Calculated properties

homogeneous gas reaction IrH(CO)₄ + SiCl₂ → Ir(SiHCl₂)(CO)₄ (bond insertion) by r²SCAN-D4//ωB97X-D3(BJ) (remark: the same calculation in ωB97M-V missed its lab check on transition metals' reaction enthalpies) -> reaction enthalpy at 298 K -194.8 kJ/mol
gas-phase reaction RuCp2 + Si(OH)(OSiH3)3 → RuCp(OH) + Si(OSiH3)3(cyclo[CHCHCHCHCH]), second reactant: a molecular model of a lone silanol; surface modeled: silica by PW6B95-D3(BJ)//ωB97X-D3(BJ) (remark: not checked against measurements) -> reaction enthalpy at 298 K 353.1 kJ/mol
gas-phase reaction of Cp2WH2 with BCl₃ to give Cp2W(H)Cl and BHCl₂ by PBE0-D3(BJ)//ωB97X-D3(BJ) (remark: not checked against measurements) -> reaction enthalpy at 298 K 10.9 kJ/mol
protonolysis reaction TaClI₄(g) + HCl(g) → TaCl₂I₃(g) + HI(g) by PW6B95-D3(BJ)//ωB97X-D3(BJ) (remark: the same calculation in ωB97M-V missed its lab check on transition metals' reaction enthalpies) -> reaction enthalpy at 298 K -13.3 kJ/mol
gas-phase ligand exchange TiHCpCl2 + BH3 → TiH2CpCl + BH2Cl by PW6B95-D3(BJ)//ωB97X-D3(BJ) (remark: not checked against measurements) -> reaction enthalpy at 298 K 92.7 kJ/mol
homogeneous gas reaction in which TiH₃Br and BH₃ swap ligands to yield TiH₄ and BH₂Br by PBE0-D3(BJ)//ωB97X-D3(BJ) (remark: not checked against measurements) -> reaction enthalpy at 298 K 120.8 kJ/mol
gas-phase oxidative addition CuCp + CH4 → CuH(CH3)Cp by PW6B95-D3(BJ)//ωB97X-D3(BJ) (remark: the same calculation in ωB97M-V missed its lab check on transition metals' reaction enthalpies; a species has a lower, rearranged form; a species is a high-lying triplet, not what would really form) -> reaction enthalpy at 298 K 245.9 kJ/mol
gas-phase oxidative addition MoHCp(CO)2 + Si2H6 → MoH(SiH3)2Cp(CO)2 by PBE0-D3(BJ)//ωB97X-D3(BJ) (remark: the same calculation in ωB97M-V missed its lab check on transition metals' reaction enthalpies) -> reaction enthalpy at 298 K -171.2 kJ/mol
homogeneous gas reaction in which RuOF₄ and Al(CH₃)₂Cl swap ligands to yield RuOClF₃ and Al(CH₃)₂F by r²SCAN-D4//ωB97X-D3(BJ) (remark: not checked against measurements) -> reaction enthalpy at 298 K -57.7 kJ/mol
gas-phase protolysis Si(CH3)3(N(CH3)2) + CH3C(O)OH → Si(CH3)2(N(CH3)2)(OC(CH3)(O)) + CH4 by PBE0-D3(BJ)//ωB97X-D3(BJ) -> reaction enthalpy at 298 K -111.3 kJ/mol
protonolysis reaction Sn(CH₃)₃Cl(g) + HCl(g) → Sn(CH₃)₂Cl₂(g) + CH₄(g) by r²SCAN-D4//ωB97X-D3(BJ) -> reaction enthalpy at 298 K -118.8 kJ/mol
the gas-phase protolysis MgCp2 + N2H4 → Mg(NH2NH)Cp + CpH by r²SCAN-D4//ωB97X-D3(BJ) -> reaction enthalpy at 298 K 83.5 kJ/mol
gas-phase reaction HfCp2Cl2 + cyclo[OSiH2OSiH2OSiH2] → Hf(OSiH2OSiH2OSiH2(cyclo[CHCHCHCHCH]))CpCl2, second reactant: a molecular model of a siloxane ring of three Si; surface modeled: silica by ωB97M-V//ωB97X-D3(BJ) (remark: not checked against measurements) -> reaction enthalpy at 298 K 38.0 kJ/mol, Gibbs energy of reaction at 100 °C and 1 bar 92.7 kJ/mol, Gibbs energy of reaction at 200 °C and 1 bar 109.4 kJ/mol, Gibbs energy of reaction at 300 °C and 1 bar 126.1 kJ/mol, Gibbs energy of reaction at 400 °C and 1 bar 143.0 kJ/mol
gas-phase ligand exchange Rh(EtCp)(cod) + AlCl3 → Rh(cod)Cl + Al(EtCp)Cl2, cod: 1,5-cyclooctadiene by ωB97M-V//ωB97X-D3(BJ) (remark: not checked against measurements) -> reaction enthalpy at 298 K 129.9 kJ/mol, Gibbs energy of reaction at 100 °C and 1 bar 118.0 kJ/mol, Gibbs energy of reaction at 200 °C and 1 bar 114.8 kJ/mol, Gibbs energy of reaction at 300 °C and 1 bar 111.5 kJ/mol, Gibbs energy of reaction at 400 °C and 1 bar 108.3 kJ/mol
gas-phase oxidative addition Rh(MeCp) + PH3 → RhH(MeCp)(PH2) by CCSD(T)//ωB97X-D3(BJ) (remark: the same calculation in ωB97M-V missed its lab check on transition metals' reaction enthalpies) -> reaction enthalpy at 298 K -217.9 kJ/mol
abstraction reaction PtCl₂(CO)₂ + GeH₃ → PtCl(CO)₂ + GeH₃Cl in the gas phase by ωB97M-V//ωB97X-D3(BJ) (remark: this method missed its lab check on transition metals' reaction enthalpies; strong spin-orbit coupling is left out) -> reaction enthalpy at 298 K -88.2 kJ/mol, Gibbs energy of reaction at 100 °C and 1 bar -97.7 kJ/mol, Gibbs energy of reaction at 200 °C and 1 bar -100.1 kJ/mol, Gibbs energy of reaction at 300 °C and 1 bar -102.4 kJ/mol, Gibbs energy of reaction at 400 °C and 1 bar -104.7 kJ/mol